Calculated properties

Task: estimate the DD-PBE0 on HSE06 geometries result for an O monovacancy paired with substitutional N on the O site in monoclinic ZrO₂ (space group P2₁/c, #14) (charge 0, spin 1/2, on the O site with 4 Zr at a mean 2.21 Å and the O site with 3 Zr at a mean 2.09 Å, about C1 symmetry, nucleus: Zr with 6 O at 2.08 to 2.28 Å and 1 N at 2.21 Å, 6.23 Å from the atom with the most spin) (remark: hardly checked against measurements for such a metal; much of the isotropic part may be the PAW potential's error; the isotropic part is numerically unsure by about 3 MHz; the orbital term is left out, and may be large; the isotropic part lacks core polarization).
Answer: ⁹¹Zr isotropic hyperfine coupling constant -10.4 MHz